OFR2 run on Ti6Ni7Al16 in Fm-3m, Fe substituting for Ni (site 1 of 2), 1 in 7 finished: electronic DOS in a window of about ±0.4 eV centered on the Fermi energy = 0.483 states/eV per atom